Calculated properties

Q: What does r2SCAN on r2SCAN+rVV10 geometries give for intact adsorbed OH on TiN(111) with a full NH adlayer extending the nitrogen sublattice (areal coverage of 1.08 per square nanometer) (remark: an idealized termination; a bond of the surface opens)?
A: The work function Φ of the adsorbate/substrate system is 2.47 eV.

Q: What does a mean-field microkinetic model on r2SCAN+rVV10//rev-vdW-DF2 (worse than guessing on published processes) give for thermal ALD of Pt on Pt(111) from Pt(CH2CHCH2)2, then CH3CH(CH3)OH (doses: 10 Pa for 2 s then 100 Pa for 10 s, with 5 s purges) (remark: this model missed its lab check; the precursor already loosens a ligand as it lands; the model has no sink for the precursor's carbon, so any that stays limits growth; unlimited, CVD-like growth from an endless supply of gas, with solid C favoured)?
A: The net areal density of Pt atoms added per cycle at 100 °C is 17 atoms/nm², the net areal density of Pt atoms added per cycle at 200 °C is 6200 atoms/nm² and the net areal density of Pt atoms added per cycle at 400 °C is 3.2 atoms/nm².

Task: estimate the rev-vdW-DF2//r2SCAN+rVV10 result for the ligand transfer F* + SiCl2(CH3)2 → Cl* + SiFCl(CH3)2, which hands Cl to the added Ga atom (originally bonded to 6 F) on GaF3(01-12) carrying one additional GaF3 formula unit (lateral cell area of 2.01 nm²) (remark: not checked against measurements; the product has a lower form).
Answer: energy of the separated products relative to the separated reactants -0.50 eV

Q: What does PBEsol ΔSCF on r2SCAN+rVV10 geometries give for an N atom (bonded to 2 C and Al; accepting an H bond from O) of intact adsorbed Al(NMe2)3 on amorphous HfO2 with 6.7 OH per nm² (coverage 0.84 per nm²) (remark: its lab check passed, but had no case like this; one small patch, and a learned potential made the glass; at best metastable, as a reacted form is lower)?
A: The N 1s BE (vs. E_vac of the adsorbate-free surface, one-point calibration to experiment) is 402.96 eV.

Q: What does ωB97M-V/SMD//B3LYP-D4 give for OH⁻-induced rupture of the Si-O linkage in the Si(GeH3)3-OH cluster (a model of SiGe) in aqueous solution (3 additional explicit H₂O, etchant at 1 mol L⁻¹, associative reaction path) (remark: this method missed its lab check)?
A: The Gibbs free energy of the reactant complex relative to the separated reactants at 25 °C is -15.6 kJ mol⁻¹, the Gibbs energy of activation for TS1 measured from the separated reactants (Si-O formation and H transfer, 25 °C) is 34.6 kJ mol⁻¹, the G_rel of the intermediate (adduct, 25 °C, separated reactants as reference) is 4.7 kJ mol⁻¹, the ΔG(TS2, Si–O cleavage + H transfer) vs. separated reactants at 25 °C is 38.4 kJ mol⁻¹ and the ΔG_PC relative to isolated reactants (T = 25 °C) is -15.5 kJ mol⁻¹.

Task: estimate the ωB97M-V/SMD//B3LYP-D4 with no outer waters result for the ligand exchange [Co(H2O)6]²⁺ + C5HF6O2⁻ ⇄ [Co(C5HF6O2)(H2O)4]⁺ + 2 H2O in aqueous medium (ligand, in any protonation state: hexafluoroacetylacetonate) (remark: this method missed its lab check; the method's mean absolute error on like measurements is 9.3 log units).
Answer: log₁₀ K_bind (25 °C) 7.1 and standard reaction Gibbs energy at 25 °C -40.5 kJ mol⁻¹

Task: estimate the DFT-HSE06 result for a Hf atom (bonded to 5 O at 1.95 to 2.42 Å and 1 F at 2.17 Å; bonded to the added F; 0.7 Å into the amorphous HfO2 from the interface) at an O vacancy with added F (charge +1; 1.2 Å into the amorphous HfO2 from the interface) in a stack of all-amorphous HfO2-on-SiO2 stack (remark: one small model of the interface; includes a wider rearrangement of the stack).
Answer: net charge on Hf from ground-state IAO population analysis 1.66 e

Task: estimate the HSE06 on r2SCAN geometries result for an In atom (with a share of the trapped electrons; neighbours O at 2.08, 2.17 and 2.19 Å; nearest metal In at 2.93 Å; 2.66 Å from the defect) at interstitial H (charge -1; as a hydroxyl; nearest metals In at 2.6 Å, In at 2.6 Å, In at 2.7 Å, In at 2.8 Å and In at 3.1 Å) in In-Ga-Zn oxide (amorphous, 10:1:1 metal atomic ratio) (remark: such values missed their lab check, which had only other elements; a learned potential made the glass; it may ionize in a larger cell; metals trap two of the electrons, and in HSE06 such forms are almost never as stable as charge +1).
Answer: ¹¹⁵In NQCC (C_Q) -380 MHz and quadrupole asymmetry parameter η 0.14

Task: estimate the DFT-r2SCAN result for an O atom (bonded to 1 In and 2 Ga; 3.03 Å from the defect) at an O vacancy (charge 0; the missing O was bonded to 2 In and 1 Ga; nearest metals In at 1.6 Å, Ga at 1.7 Å, In at 2.6 Å, In at 3.3 Å and In at 3.6 Å) in amorphous In-Ga mixed oxide with a molar In-to-Ga ratio of 2:1 (remark: not checked against measurements; a learned potential made the glass; with the core hole its sign may differ).
Answer: O 1s binding energy shift in the initial-state approximation, relative to the O mean in the pristine film 0.10 eV and initial-state O 1s core-level binding energy shift relative to the same atom in the defect-free structure -0.10 eV

Task: estimate the rev-vdW-DF2 result for the band of the symmetric N-H stretch of weakly hydrogen-bonded NH2 bonded to Si (3 modes per cell) at the reacting site before the step N-H* + SiPh(OMe)3 → N-SiPh(OMe)2* + MeOH on (0001)-oriented β-Si3N4 with 6.0 NH2 and 6.0 NH surface species per nm² (lateral cell size 1.5 nm²).
Answer: average length of the stretching bonds 1.021 Å

Q: What does rev-vdW-DF2 give for the reaction cyclo[C(CH3)N(CH3)SiH2N(CH3)]* → SiH2N(C(CH3)(NCH3))(CH3)* on Ni/Si-terminated NiSi(010) (axes b < a < c)?
A: The transition-state Si–N bond length for the bond being broken is 2.67 Å, the imaginary frequency of the transition state (magnitude, rigid slab) is 40 cm⁻¹, the net Bader charge of the adsorbate at the transition state is -1.01 e and the ΔE_ZPE‡ for the forward reaction is -0.04 eV.

Q: What does rev-vdW-DF2 give for atomic P on the Al-terminated NiAl(100) surface (1.5 P atoms/nm², most stable site)?
A: The largest shift in a host atom's position is 0.13 Å and the host-lattice strain energy is 0.04 eV.

Task: estimate the ωB97M-V/SMD//B3LYP-D4 result for the aqueous cleavage of the Si-O bond of Si(C(CH3)3)(OH)2-OSiH3 (a cluster model of a low-k film or a silane's monolayer) by water (associative pathway in pure water, 3 extra explicit H2O) (remark: this method missed its lab check).
Answer: electronic complexation energy (reactant complex minus separated reactants) -40.8 kJ mol⁻¹, electronic energy change from the isolated reactants to the first TS (silicon–oxygen bond formation and 2 hydrogen transfers) 54.7 kJ mol⁻¹, E_elec rel. to isolated reactants (INT, adduct) 50.6 kJ mol⁻¹, ΔE(TS2, Si–O cleavage + H transfer) vs. separated reactants 53.2 kJ mol⁻¹ and electronic energy of the exit-channel complex relative to the separated-reactant asymptote -23.2 kJ mol⁻¹

Q: What does rev-vdW-DF2 give for atomic P on the Si-terminated tetragonal WSi2(112) surface (1.2 P atoms/nm², most stable site) (remark: this method missed its lab check on pure metals)?
A: The adsorption energy for PH3(g) + * → P* + 3/2 H2(g) (negative if exothermic) is -1.10 eV.

Task: estimate the r2SCAN+rVV10 result for the reaction OH(surface) + HBr(g) → Br(surface) + H2O(g) on hydroxylated MgO(111) with 3.3 of its 13.1 bridging OH groups per nm² replaced by Br (lateral cell area of 0.92 nm²) (remark: not checked against measurements).
Answer: mean reaction energy between zero coverage and this coverage -0.11 eV and incremental reaction energy, averaged from 1.1 per nm² up to this coverage 0.04 eV

Q: What does DFT-HSE06 give for a water impurity in amorphous Ga2O3 (one extra H2O, in molecular form or as two OH groups) (at a site beside a void where it rests at charge 0 as two hydroxyls, with O bonded to Ga at 1.82 Å, Ga at 2.08 Å, and O bonded to Ga at 1.88 Å, Ga at 1.98 Å, Fermi level at the conduction band minimum, against water vapour) (remark: a learned potential made the glass; not checked against measurements, and a related check on crystals missed; without dispersion; one site in one model)?
A: The ΔE_f (charge 0) is -1.30 eV.

Task: estimate the HISS result for N on O's site near the interface of SiO2 on Si(001) (within a-SiO2, 0.5 Å beyond interface 2, first shell of 2 Si) (remark: one site in one model; shallow levels aren't counted).
Answer: charge state of lowest formation energy with E_F at the silicon valence band edge 0.00 e and q at E_F = E_CBM of Si -1 e

Task: estimate the rev-vdW-DF2 result for CpH* on Al-terminated Ni2Al3(10-11) (remark: this method missed its lab check on binding energies).
Answer: ΔG_ads (harmonic approximation, 200 °C, 10 Pa) -0.62 eV, ΔG_ads (harmonic approximation, 300 °C, 10 Pa) -0.34 eV and ΔG_ads (harmonic approximation, 400 °C, 10 Pa) -0.06 eV

Q: What does PBE0-D3(BJ) on r2SCAN+rVV10 geometries give for the reaction B-N + H2S → B-SH + H-N of one molecule with one B-N bond in sp²-hybridized amorphous BN (for one 1.41 Å B–N bond chosen for its low-energy transition state, attacked B coordinated by 3 N, leaving N by 3 B, B–N–B angles 112° and 123° to that bond) (remark: the glass is a bond-switching model)?
A: The computed zone-centre energy gap of the cell prior to the molecule's arrival is 4.03 eV and the computed Γ–Γ gap of the periodic cell at the reactant-complex geometry is 4.04 eV.

Task: estimate the DFT-r2SCAN result for Si,Sn-codoped polar orthorhombic ZrO2 (Pca2₁) with 3.12% Si and 3.12% Sn on the cation sites (no applied stress, one SQS realization with cell contents Zr30SiSnO64) (remark: not checked against measurements).
Answer: arithmetic mean of the Voigt and Reuss bulk moduli 179 GPa and Hill-averaged shear modulus 90 GPa

Q: What does RPBE//rev-vdW-DF2 give for RuH adsorbed on Al/Ru-terminated RuAl(110) (remark: the same calculation in rev-vdW-DF2 missed its lab check)?
A: The E_f relative to Ru(s) and H2(g) is 1.19 eV.

Q: What does DFT-r2SCAN give for Ta at the Σ3 (112)[1-10] symmetric tilt grain boundary in bcc W (most stable site, one solute atom per 0.74 nm²)?
A: The shortest Ta-W distance from the solute is 2.77 Å, the Bader charge on the Ta solute atom is 0.83 e, the magnetic moment of the Ta solute (Hirshfeld) is 0.00 μB and the volume of the Voronoi polyhedron around the Ta solute is 16.8 Å3.

Q: What does DFT-r2SCAN give for an O atom (neighbours Zn at 1.92 Å (which has 3 O), Zn at 1.92 Å (5 O), Zn at 1.95 Å (4 O), Zn at 1.96 Å (3 O); 2.53 Å from the defect) at an O vacancy holding one H (charge -1; as H on metal; the missing O was bonded to 4 Zn; nearest metals Zn at 1.6 Å, Zn at 1.7 Å, Zn at 1.7 Å, Zn at 2.2 Å and Zn at 3.5 Å) in amorphous Ga-Zn oxide (Ga:Zn = 1:5) (remark: such values missed their lab check; a learned potential made the glass; metals trap two of the electrons, and in HSE06 such forms are almost never as stable as charge +1)?
A: The ¹⁷O QCC (C_Q) is -1.37 MHz and the quadrupole asymmetry parameter η is 0.30.

Task: estimate the DFT (LDA) result for rock-salt CaO with 2 Zn for Ca in 16 formula units (one quasi-random cell, stress-free, space group Fmmm, pseudocubic axes a ≤ b ≤ c) (remark: the same calculation in r2SCAN+rVV10 missed its lab check; functionals disagree on whether it's polar).
Answer: soft-mode wavenumber along a 32 cm⁻¹, polar soft-mode frequency ω_SM along b 32 cm⁻¹, frequency of the c-polarised soft phonon 65 cm⁻¹, proportion of the ionic dielectric response along a arising from the soft phonon 0.67, relative weight of the soft mode in the phonon part of the permittivity (E ∥ b) 0.67 and soft-mode dielectric strength normalised to the sum over all polar phonons (E ∥ c) 0.65

Task: estimate the r2SCAN+rVV10 result for the etch step (*O)SiF3 + HF(g) + H2O(g) → *OH + H2O(g) + SiF4(g) (HF breaking the last Si-O back bond, with H2O as the proton's relay; once the site has reacted with 1 HF) on non-crystalline SiO2 bearing 4.1 fluorine atoms per nm² (at the Si atom initially coordinated to three F at 1.56, 1.57 and 1.57 Å and one O at 1.61 Å, breaking the 1.61 Å bond, 1.45 nm² supercell) (remark: one patch of a glass that a learned potential made; one site of one small amorphous model; the surface is metastable, as it has a lower form).
Answer: r(O–H) (newly formed bond, product) 0.96 Å

Q: What does r2SCAN+rVV10//rev-vdW-DF2 give for AlI* on Al/Cu-terminated θ-CuAl2(101) (remark: the same calculation in rev-vdW-DF2 missed its lab check)?
A: The E_ads (negative if bound) is -2.50 eV and the formation energy with Al(s), HI(g) and H2(g) as reference states is -1.64 eV.

Task: estimate the DFT (LDA) result for monoclinic (P21/c) Hf0.5Zr0.5O2 with Ba on 6.25% of the cation sites and Ta on 12.5% of the cation sites (stress-free, one quasi-random Hf13Zr13Ta4Ba2O64 cell) (remark: not checked against measurements; the monoclinic phase is strongly distorted).
Answer: energy referenced to the polar Pca21 structure -46.2 meV per formula unit

Task: estimate the HSE06 ΔSCF on r2SCAN+rVV10 geometries result for an O atom (in C2H3O2; bonded to C, and to Al of the surface) of reacted acetic acid (split into C2H3O2 (on Al) and H (on O)) on clean amorphous Al2O3 (areal coverage of 0.90 per square nanometer) (remark: one small patch, and a learned potential made the glass; other products may be lower).
Answer: O 1s BE (vs. E_vac of the adsorbate-free surface, one-point calibration to experiment) 538.03 eV and O 1s binding energy shift relative to the substrate peak 1.21 eV

Task: estimate the rev-vdW-DF2 result for the step Ru(CO)5* + O* → Ru(CO)4* + CO2* on Ru(0001) with a preadsorbed O coverage of 10.1 nm⁻² (simulation cell of 1.59 nm² in the surface plane) (remark: this method missed its lab check on clean surfaces' barriers; an adsorbed state may be short-lived; the path may rise further; only an estimate, as no saddle converged).
Answer: reaction barrier referenced to the separately adsorbed reactants 1.89 eV

Task: estimate the RPBE//r2SCAN+rVV10 result for the reaction Ca* + F* + C2H6(g) → Ca(C2H5)* + HF(g) at a top Ca atom (originally bonded to 7 F) on CaF2(111) surface (lateral cell area of 1.52 nm²) (remark: not checked against measurements).
Answer: reaction energy ΔE for taking up the ligand 3.55 eV

Q: What does HSE06 on r2SCAN+rVV10 geometries give for erbium-doped ZrO2 in the polar Pca2_1 phase, Er on 6.25% of cation sites with compensating V_O on 1.56% of O sites ((111)-oriented film at +2% biaxial strain, single Zr30Er2O63 special quasirandom structure, lowest unconstrained polarization-switching path found for 32 formula units) (remark: not checked against measurements)?
A: The energy barrier for polarization reversal is 8.2 meV per formula unit.

Task: estimate the r2SCAN+rVV10 result for Ca/Ti co-substituted AlN in the layered hexagonal phase, kept flat, with cation-site fractions of 8.33% and 8.33%, respectively (epitaxially strained to the (0001) plane of the wurtzite phase at -1% biaxial strain, single Al40Ca4Ti4N48 SQS) (remark: not checked against measurements).
Answer: unit-cell edge length a 3.148 Å and cell length c 4.528 Å